DFT results

[r2SCAN+D3(BJ)+SOC] Ta2SrO6 [C2/m], +3.6% shear strain between [100] and [010]: energy relative to the unstrained cell = 2.864 meV/atom, shear stress = 1.755 GPa
[MS0] Ca2SiGeO6 [Fm-3m]: formation energy = -2.7 eV/atom
[PET-OMat-S (machine-learned potential)] CuRh5 [P4/mmm] (remark: without LO-TO splitting): highest zone-center phonon = 237 cm-1
[SevenNet-0 (machine-learned potential)] ZnPtSi [P4/nmm] (remark: doubtful: it relaxed to a cell whose proportions differ from the given one's by over 8%): lowest optical phonon at the zone centre (negative if imaginary) = 41.70 cm⁻¹
[PET-OMat-S (machine-learned potential)] PbMgAsP [I212121]: formation energy = -0.1 eV/atom
[DFT (LDA)] TiPdSi [P-6m2]: formation energy = -0.8 eV/atom
[DFT-HSE06] EuCu2Sn2 [C2/m], on the lattice of CaCu2Sn2: magnetic moment = 1.4 μB/atom
[GAM] Ni6BSn2 [Fm-3m]: density of states within about 0.2 eV of the Fermi level = 0.632 states/eV per atom, shear modulus (Hill average) = 69.61 GPa, Young's modulus (Hill average) = 182.2 GPa, elastic constant C11 = 230.7 GPa, elastic constant C12 = 122.7 GPa, elastic constant C44 = 82.52 GPa
[MS0] PdAgMn4Nb6 [I4/mmm]: volume = 15 Å³/atom
[DFT-PBEsol] In2AuPd [P4/mmm], at 5 GPa (remark: without LO-TO splitting): highest zone-center phonon = 165 cm-1
[DFT-PBEsol] SrBaRbO6Cl [R3m]: bulk modulus = 59 GPa
[r2SCAN+SOC] In2Au2S3Se [C2] (remark: doubtful): hole mass (harmonic mean over directions) = 1.071 m_e
[DFT (LDA)] ZnCo2V [P4/mmm], +4.5% shear strain between [110] and [001]: lowest optical phonon at the zone centre (negative if imaginary) = 181.3 cm⁻¹
[WC] CdSe [P42/mnm], +2.4% shear strain between [110] and [001]: theoretical smallest direct gap = 0.743 eV [lab value: unstrained CdSe (hexagonal, P63mc): band gap = 1.7 eV]
[r2SCAN+D3(BJ)] InHf2N2 [P2/m]: formation energy = -1.2 eV/atom
[DFT-PBEsol] Ga2BNSb2 [Imm2]: lowest optical phonon at the zone centre (negative if imaginary) = 46.09 cm⁻¹